hydroxylated β-Ga2O3(010), with 5.8 terminal OH and 5.8 bridging OH per nm², surface O atom (bonded to 2 Ga, and to Zn of the adsorbate; 2.0 Å below the adsorbate-free surface's top heavy atom) beside the adsorbed product of the step O-ZnEt* + H2O → O-Zn(OH)* + C2H6 (earlier: ZnEt2 binds at O-H and loses Et as C2H6), coverage 0.73 per nm² | r2SCAN ΔSCF on r2SCAN+rVV10 geometries (remark: its lab check passed, but had no case like this; the product may have lower forms) | core-level O 1s binding energy (from the vacuum level of the adsorbate-free surface, calibrated to one measured line): 535.27 eV | core-level O 1s binding-energy shift (relative to the substrate's own line): -0.47 eV | initial-state part of the O 1s shift (relative to the substrate's own line): -0.73 eV | final-state (screening) part of the O 1s shift (relative to the substrate's own line): 0.26 eV
reaction Al(CH<sub>3</sub>CH(CH<sub>2</sub>)CH<sub>3</sub>)3* → Al(CH<sub>3</sub>CH(CH<sub>2</sub>)CH<sub>3</sub>)2* + CH<sub>3</sub>CH(CH<sub>2</sub>)CH<sub>3</sub>* on Al/Ni-terminated NiAl(110) precovered with 1.8 PF<sub>3</sub> per nm², 1.64 nm² surface supercell | r2SCAN+rVV10//rev-vdW-DF2 (remark: the same calculation in rev-vdW-DF2 missed its lab check on clean surfaces' barriers; an adsorbed state may be short-lived; the saddle has no imaginary mode on a rigid slab) | activation barrier from the adsorbed reactant: 0.14 eV
Si(100)-(2×1) surface with every surface dimer terminated by one Br per atom, etch step (*Si)2SiBr2 + Br2(g) → (*Si)SiBr3 + *SiBr (Br2 breaking the Si-Si back bond; once the site has reacted with 1 Br2), surface unit cell of 1.18 nm² | HSE06-D3(BJ)//r2SCAN+rVV10 (remark: not checked against measurements; includes the strain of a crowded layer; one ligand starts as a bridge to another atom) | adsorption energy before reaction (negative if bound): -0.36 eV
single interstitial Sc atom in a-La<sub>2</sub>O<sub>3</sub>, q = +3, E<sub>F</sub> = E<sub>g</sub>/2 above the VBM, average of the lowest-energy sites of all cells | PBEsol on r2SCAN geometries (remark: not checked against measurements; a learned potential made the glass; the glass settled further in some cells; this method may prefer other sites) | solution energy (against bulk Sc): -6.07 eV | solution energy (against a free Sc atom): -10.61 eV
one Na adatom on H/Ge(100)-(2×1) with H–Ge–Ge–H dimers | transition-state theory on PBEsol with r2SCAN+rVV10's prefactor (remark: the same calculation in r2SCAN+rVV10 missed its lab check on barriers; it lies within the top layers, so is no ordinary adatom) | rate per path of hopping in the second easiest direction (25 °C): 4.4e+06 s⁻¹ | rate per path of hopping in the second easiest direction (100 °C): 5.3e+07 s⁻¹ | rate per path of hopping in the second easiest direction (250 °C): 9e+08 s⁻¹ | rate per path of hopping in the second easiest direction (400 °C): 4.3e+09 s⁻¹
indium gallium oxide (amorphous, 2 In per 1 Ga), O atom (bonded to 3 In; 2.56 Å from the defect) at an O vacancy holding one H (charge +1; as H on metal; the missing O was bonded to 4 In; nearest metals In at 2.0 Å, In at 2.2 Å, In at 2.3 Å, In at 2.6 Å and In at 3.6 Å) | r2SCAN (remark: not checked against measurements; a learned potential made the glass; without the cell's charged background, about 0.2 eV higher per unit of positive charge; with the core hole its sign may differ) | initial-state O 1s binding-energy shift (relative to its element's mean in the defect-free film): 0.01 eV | initial-state O 1s binding-energy shift (relative to the same atom without the defect): 0.26 eV
wurtzite AlN in P63mc, Si on Al's site next to interstitial N, charge +1, spin 1/2, about Cs symmetry, nucleus: Al with 4 N at 1.87 to 1.89 Å, 4.21 Å from the atom with the most spin, mean of 2 alike | HSE06 (remark: the isotropic part lacks core polarization) | principal ²⁷Al hyperfine value (smallest in size): 3.12 MHz | principal ²⁷Al hyperfine value (middle in size): 3.27 MHz | principal ²⁷Al hyperfine value (largest in size): 4.71 MHz
monoclinic hafnium oxide in P2<sub>1</sub>/c, indium–lithium complex (In<sub>Hf</sub>–Li<sub>i</sub>), charge +1, spin 1/2, about C1 symmetry, nucleus: O with 2 Hf at 2.07 to 2.11 Å, 1 In at 2.28 Å and 1 O at 2.33 Å, 2.33 Å from the atom with the most spin | PBEsol on HSE06 geometries | isotropic ¹⁷O hyperfine coupling a: -28.0 MHz | axial ¹⁷O hyperfine coupling b (A∥ = a + 2b): -53.2 MHz | quadrupole coupling eQVzz/h of ¹⁷O: -6.33 MHz | net spin on the atom (in its Voronoi cell): 0.344 electrons
PtF<sub>4</sub> adsorbed on the Pt (111) facet | detailed balance with unit sticking on optB88-vdW//rev-vdW-DF2 (remark: the same calculation in rev-vdW-DF2 missed its lab check on binding energies) | log10 of the desorption rate constant in s⁻¹ (200 °C): -13.0 | log10 of the desorption rate constant in s⁻¹ (300 °C): -7.8 | log10 of the desorption rate constant in s⁻¹ (400 °C): -4.3
RuAl in Pm-3m, I trapped at a vacancy of Al, I next to 8 Ru and 6 Al | r2SCAN | shortest I-Ru distance: 2.58 Å | shortest I-Al distance: 3.10 Å | distance of I from the nearest ideal Al site (a vacated one): 0.00 Å
indium gallium oxide (amorphous, 1 In per 5 Ga), O atom (bonded to 3 Ga; 3.14 Å from the defect) at an O vacancy with two H 4.0 and 5.8 Å away (charge +2; as one H on metal and a hydroxyl; the missing O was bonded to 3 Ga; the metals nearest to the vacant site are Ga at 2.1 Å, Ga at 2.2 Å, Ga at 2.6 Å, Ga at 2.8 Å and Ga at 3.0 Å) | HSE06 on r2SCAN geometries (remark: such values missed their lab check; a learned potential made the glass; includes a lasting rearrangement of the glass) | quadrupole coupling C_Q of ¹⁷O: 5.16 MHz
hydrogen interstitial defect in a-In-Sn-O, In/Sn = 9/1, Fermi energy at E<sub>C</sub>, chemical potential set by ½H<sub>2</sub> | HSE06 (remark: a learned potential made the glass; not checked against measurements) | standard deviation over samples of the formation energy at the most stable site (charge +1): 0.20 eV | standard deviation over samples of the formation energy at the most stable site (charge -1, counting only the hydride at -1): 0.18 eV
SiH<sub>2</sub> adsorbed on Si-terminated IrSi(011) (axes b < a < c) precovered with 15.3 Si per nm², 1.57 nm² surface supercell | r2SCAN+rVV10//rev-vdW-DF2 (remark: the same calculation in rev-vdW-DF2 missed its lab check on clean surfaces; the surface itself rearranges; the layer is metastable) | formation energy (against SiH4(g) and H2(g)): -0.85 eV
α-quartz silica, boron interstitial (B<sub>i</sub>), μ<sub>tot</sub>(q = 0) = 1 μB, μ<sub>tot</sub>(q = -1) = 0 μB, q = -1 in a metastable atomic configuration | HSE06 (remark: one charge is never the lowest (negative U); a lower electronic state was found; one vibration describes it poorly; such values missed their lab check) | Huang Rhys factor (charge 0, from the geometry of charge -1): 89 | effective phonon energy (charge 0, along the 0/-1 configuration coordinate): 24 meV | Huang Rhys factor (charge -1, from the geometry of charge 0): 52 | effective phonon energy (charge -1, along the 0/-1 configuration coordinate): 40 meV | emission width at 0 K (hole capture at charge -1): 0.64 eV
polar orthorhombic (Pca21) Hf0.5Zr0.5O2 with Lu on 6.25% of the cation sites and compensating vacancies on 1.56% of the O sites, clamped to the polar phase's (111) plane at -2% biaxial strain, in its own lowest orientation, one quasi-random Hf15Zr15Lu2O63 cell | r2SCAN (remark: not checked against measurements) | energy relative to the polar Pca21 film: -0.8 meV per formula unit
HfZrO4 in Pc, Al on Hf's site next to N on O's site, polar orthorhombic phase, Hf and Zr in alternate (001) planes, charge +1, spin 1/2, on the O site with 2 Hf and 1 Zr at a mean 2.11 Å, about C1 symmetry, nucleus: Zr with 6 O at 2.03 to 2.22 Å and 1 N at 2.36 Å, 2.36 Å from the atom with the most spin | PBEsol on HSE06 geometries | quadrupole coupling eQVzz/h of ⁹¹Zr: -28.9 MHz | net spin on the atom (in its Voronoi cell): -0.008 electrons
rutile tin dioxide in P4<sub>2</sub>/mnm, indium–antimony complex (InSn–SbSn), charge +1, spin 1/2, about Cs symmetry, nucleus: O with 2 Sn at 2.15 to 2.17 Å and 1 In at 2.28 Å, with the most spin | HSE06 | net p spin on the atom (in its PAW sphere): 0.711 electrons
4H-silicon carbide, magnesium–fluorine complex (Mg<sub>Si</sub>–F<sub>i</sub>), 4H polytype, charge 0, Cs symmetry, local vibrational mode: the 3rd highest of 6, in a phonon gap | HSE06 at r2SCAN's lattice (remark: its lab check passed, but had no case like this) | harmonic wavenumber: 713 cm-1
zinc-blende GaAs in F-43m, Be on Ga's site next to Ga on As's site, charge +1, atom: Be with 3 As at 2.21 to 2.22 Å and 1 Ga at 2.79 Å, part of the defect | r2SCAN ΔSCF (remark: such values missed their lab check, which had only other elements; the ground state's spin is unsure; one k-point can split like atoms by about 0.3 eV) | core-level Be 1s binding-energy shift (relative to Be on Ga's site at charge -1): 0.65 eV
the aqueous cleavage of the Si-N bond of SiF3-NHSiH3 (a cluster model of silicon nitride) by HF2⁻, 4 further explicit waters, etchant at 1 mol/L, associative path | ωB97M-V/SMD//B3LYP-D4 (remark: this method missed its lab check; ωB97M-V's Si-N barriers are far below those from measured etch rates) | Gibbs energy barrier at 25 °C (largest rise from the reactants or any minimum reached first): 27.2 kJ/mol | log10 of the Eyring rate per bond in s⁻¹ (25 °C, 1 mol/L of etchant): 8.0
OH-terminated amorphous InGaZnO<sub>4</sub> (6.9 OH nm⁻²), band of the O-H stretch of hydrogen-bonded OH bonded to Ga and In (one mode per cell) at the reacting site before the step O-H* + O-SiMe2(NMe2)* → (O)2SiMe2* + HNMe2 (earlier: SiMe2(NMe2)2 binds at O-H and loses NMe2 as HNMe2), 1.2 nm² supercell | PBEsol (remark: not checked against measurements; one small patch, and a learned potential made the glass) | infrared intensity (per cell, field normal to the surface): 900 km/mol
out-diffusion of sulfur at the C54-TiSi<sub>2</sub>(111) surface with Si termination, axes a < b < c, 1.5 S atoms/nm², from its most stable site 2.15 to 4.3 Å deep to that up to 2.15 Å deep | BEEF-vdW on rescaled rev-vdW-DF2 geometries (remark: not checked against measurements; the clean surface is partly reconstructed; metastable, as a structure with a displaced host atom lies over 1 eV lower; the saddle leads to a state with a displaced host atom; not the effective barrier, as the route passes a lower minimum that would trap the atom) | energy of the saddle point relative to the starting site (without zero-point energy): 0.08 eV
pristine Al(111), ordered monolayer of the thiol C11H24S (R-SH → RS* + ½ H2, R = undecyl), molecular coverage 4.84 nm⁻², 1 per periodic cell | rev-vdW-DF2 | number of gauche bonds in the tails: 0 per cell | mean number of bonds to the surface: 2 per molecule | mean bond length from the molecule's S to the surface's Al: 2.45 Å
magnesium oxide, vanadium-for-magnesium substitution, charge +1, spin 1, about D4h symmetry, nucleus: O with 1 V at 2.02 Å and 5 Mg at 2.13 to 2.21 Å, 2.02 Å from the atom with the most spin, mean of 4 alike | r2SCAN on HSE06 geometries (remark: the sign means little, as η is near 1) | quadrupole coupling eQVzz/h of ¹⁷O: -1.27 MHz